DFT results

crystal, case, method, remark, result
Zn(C2H5)Cl* dissociation into ZnCl* and C2H5* on Ni(111), -, harmonic transition-state theory on rev-vdW-DF2, "this method missed its lab check on barriers; only an estimate, as no saddle converged; a reactant or product has no intact minimum", "log10 kb (s⁻¹ per site, unit coverages) at 300 °C 6.7"
amorphous HfO2 with 6.7×10¹⁴ OH/cm², "reaction O-H* + Hf(MeCp)2Me2 → O-Hf(MeCp)2Me* + CH4 (Hf(MeCp)2Me2 = dimethylbis(methylcyclopentadienyl)hafnium) at a full inhibitor layer of aniline (bound by aniline + OH* → C6H6N* + H2O; 4.2 per nm²), 1.19 nm² cell, gas at 10 Pa", transition-state theory on HSE06-D3(BJ)//r2SCAN+rVV10, "not checked against measurements; crowded by its periodic images; from a constrained structure, not a true saddle; one patch of a glass that a learned potential made; the final products' energy is unknown; with estimated vibrations", "log10(net TOF / s⁻¹) at 150 °C, without competing reactions -56.3; log10(net TOF / s⁻¹) at 250 °C, without competing reactions -46.2; log10(net TOF / s⁻¹) at 350 °C, without competing reactions -39.3"